DFT results

compound; symmetry; functional; remark; formation energy [eV/atom]; measured
NaSrSb; P-62m; DFT (LDA); doubtful: it includes the strain energy of another functional's geometry; -0.89; -
Cu2 Ge1 Zn1; Fm-3m; DFT (r2SCAN); -; 0.13; -
Ag2 Ta1 Ti1; P-6m2; DFT (r2SCAN); -; 0.28; -
B2 C1 La1 Pt2; I4/mmm; WC; doubtful: it includes the strain energy of another functional's geometry; -0.66; -
C3 Hf1 Ta2; I4/mmm; DFT (LDA); -; -0.80; -
Si2N2O; Cmc21; revTPSS; doubtful: it includes the strain energy of another functional's geometry; -1.68; formation enthalpy = -925 kJ/mol (sinoite, 298.15 K)
Ge1 O3 Zn1; R-3c; MACE-MPA-0 (machine-learned potential); -; -1.51; -
Cr3Si-type Mo3Si; -; PET-OMAD-S (machine-learned potential); -; -0.37; formation enthalpy = -27.82 kcal/mol, or -0.3016 eV/atom (298 K)
B2 N1 P1; P3m1; revTPSS; doubtful: it includes the strain energy of another functional's geometry; -0.22; -
Ag1 Br4 Rb3; Pm-3m; DFT (PBE); -; -1.38; -
ordered Ta0.75Nb0.25; Fm-3m; PET-OMAD-S (machine-learned potential); -; 0.00; -
C2 Hf1 W1; P-3m1; DFT (PBEsol); -; -0.14; -
As1 Br1 Sr2; R-3m; WC; -; -1.80; -
B1 Ga1 In1 P3; P3m1; PET-OMAD-S (machine-learned potential); -; -0.03; -
Co2 Ir1 Ta1; P4/mmm; DFT (r2SCAN); -; -0.30; -
In2AlAs3; P-3m1; DFT (PBEsol); -; -0.11; -
NaCl-type InSb; -; PET-OMAD-S (machine-learned potential); -; 0.01; InSb (zincblende, F-43m): formation enthalpy = -30.5 kJ/mol, or -0.158 eV/atom (300 K)
Ag1 Mo3; P4/mmm; DFT (PBEsol); -; 0.39; -
zinc-blende BP; -; PBE+D3(BJ); -; -0.51; formation enthalpy = -29 kcal/mol (cubic, 295 K, from violet phosphorus)
CoNi3Al4; Im-3m; PET-OMat-S (machine-learned potential); -; -0.63; -
C3 Ti2 Zr1; I4/mmm; PET-OMAD-S (machine-learned potential); -; -0.85; -
ordered PbS0.5Se0.5; P3m1; revPBE; -; -0.59; -
Heusler YPd2Pb; Fm-3m; DFT (PBEsol); -; -0.71; -
antiperovskite La3AlN; Pm-3m; DFT (r2SCAN); -; -0.89; -
Li1 Sb1 Te2; R-3m; PET-OMAD-S (machine-learned potential); -; -0.44; -
L12 ZnPt3; Pm-3m; DFT (LDA); -; -0.32; -
B1 BaS; -; DFT (PBE); -; -2.10; formation enthalpy = -464 kJ/mol (298 K)
Ca1 Ga1 N1; P4/nmm; r2SCAN+D3(BJ); -; -0.92; -
ZrSiO4; I41/amd; vdW-DF; -; -3.22; formation enthalpy = -486.4 kcal/mol (tetragonal, 298 K)
Al3 N2 Sb1; P3m1; DFT (PBE); -; -0.73; -
LiRuGa2; Fm-3m; PET-OMAD-S (machine-learned potential); -; -0.34; -
TiVC2; P4/mmm; DFT (LDA); doubtful: it includes the strain energy of another functional's geometry; -0.77; -